First-principles data

| Formula | System | Functional | Remark | Initial-state ΔBE(O 1s) vs. the O mean in the defect-free film [eV] | Initial-state chemical shift of the O 1s XPS binding energy from the same atom's defect-free value [eV] |
|---|---|---|---|---|---|
| underdense amorphous InGaZnO<sub>4</sub> of density 5.53 g/cm³ | O atom (bonded to 3 In and 1 Ga; 3.82 Å from the defect) at an O vacancy holding one H (charge +1; as H on metal; the missing O was bonded to 3 In and 1 Ga; nearest metals Ga at 1.9 Å, In at 2.5 Å, In at 2.5 Å, In at 2.6 Å and Ga at 3.3 Å) | DFT (r2SCAN) | not checked against measurements; a learned potential made the glass; without the cell's charged background, about 0.2 eV higher per unit of positive charge; with the core hole its sign may differ | 0.16 | 0.16 |